We ran r2SCAN+rVV10 on monoclinic KNaCrCl4 (P2_1) and found that its density is 2.49 g/cm³ and its cohesive energy is 3.46 eV/atom.
When monoclinic RbLi(NO3)2 (C2) is calculated with r²SCAN, the density is 2.47 g/cm³ and the energy above competing phases is 20 meV/atom.
When monoclinic NaSbSe2 (Cc) is calculated with r²SCAN, the density is 4.44 g/cm³, the energy above competing phases is 12 meV/atom and the cohesive energy is 2.91 eV/atom. In the lab, NaSbSe2 (β, NaCl type, high-temperature modification, Fm-3m) shows a density of 4.68 g/cm³ (directly measured, not X-ray density).
When monoclinic Cs2AsBrCl4 (Cm) is calculated with r2SCAN+rVV10, the density is 3.40 g/cm³, the energy above competing phases is 40 meV/atom and the cohesive energy is 3.01 eV/atom.
When TiP-type hafnium phosphide is calculated with r²SCAN, the density is 9.68 g/cm³, the cohesive energy is 6.31 eV/atom and the states at Fermi level is 0.27 per eV per atom. As measured, it has a density of 9.78 g/cm³ (X-ray).
When ZrTaNi2Be2 (P-62m) is calculated with r²SCAN, the density is 8.56 g/cm³, the energy above competing phases is 143 meV/atom, the cohesive energy is 5.37 eV/atom and the states at Fermi level is 0.71 per eV per atom.
When hexagonal Pr3MnBi5 (P6_3/mcm) is calculated with r²SCAN, the density is 9.46 g/cm³, the energy above competing phases is 92 meV/atom and the states at Fermi level is 0.38 per eV per atom.
We ran GGA-PBE on CoPt3 (Pm-3m) and found that its density is 18.23 g/cm³, its energy above competing phases is -16 meV/atom, its cohesive energy is 5.47 eV/atom and its states at Fermi level is 1.34 per eV per atom.